PBEsol + a Boltzmann size-effect model run on IrTa (Pmma), (111) single crystal, transport along [01-1], fully diffuse surface scattering (p = 0) (remark: not checked against measurements; its bulk resistivity comes from a calculation that missed its lab check; the lattice has imaginary phonons at 295 K in one or more functionals) finished: square-wire resistivity at 295 K and 5 nm linewidth = 42.4 μΩ cm, square-wire resistivity at 295 K and 10 nm linewidth = 33.7 μΩ cm, square-wire resistivity at 295 K and 20 nm linewidth = 29.5 μΩ cm
r2SCAN + a Boltzmann size-effect model run on WPt2 (Immm), (111) top surface, current along [1-10], single crystal with fully diffuse surfaces (remark: not checked against measurements; its bulk resistivity comes from a calculation that missed its lab check) finished: square-wire resistivity at 295 K and 5 nm linewidth = 35.3 μΩ cm, square-wire resistivity at 295 K and 10 nm linewidth = 25.9 μΩ cm, square-wire resistivity at 295 K and 20 nm linewidth = 21.2 μΩ cm